Computed values

B2SeS in R3m by r2SCAN+rVV10 => volume 15.0 Å³ per atom
BaBiSbTe in R3m by r2SCAN+rVV10 => volume 37.3 Å³ per atom